## Ba2AsBr [R-3m]
vdW-DF-cx results
volume: 37.3 A^3/atom

## GaIrReNb [F$\bar{4}$3m, no. 216]
r2SCAN results
volume: 15.2 A^3/atom

## ScYS$_{3}$ [Cmcm, no. 63]
r²SCAN+rVV10 results
volume: 20.5 A^3/atom

## SrLu$_{2}$O$_{7}$B$_{2}$ [Pnma, no. 62]
r2SCAN results
volume: 13.6 A^3/atom

## PtFe$_{2}$Ge [F$\bar{4}$3m, no. 216]
r2SCAN results
volume: 13.4 A^3/atom

## GaGe4Si3 [P-43m], no spin
r2SCAN results
volume: 21.8 A^3/atom

## As$_{2}$Te [P$\bar{3}$m1, no. 164], treated as non-magnetic
r²SCAN+D4 results
volume: 23.3 A^3/atom

## Y2CBi [P63/mmc]
r2SCAN results
volume: 22.8 A^3/atom

## KCO$_{5}$N [Amm2, no. 38]
PBEsol results
volume: 18.1 A^3/atom

## Ti$_{3}$MgN$_{4}$ [R$\bar{3}$m, no. 166]
r2SCAN results
volume: 9.7 A^3/atom

## beta-Pd$_{3}$Mg [Pm$\bar{3}$m, no. 221]
r2SCAN results
volume: 15.2 A^3/atom

## NaMgAlCN$_{2}$F$_{4}$ [Pnma, no. 62]
r2SCAN results
volume: 11.5 A^3/atom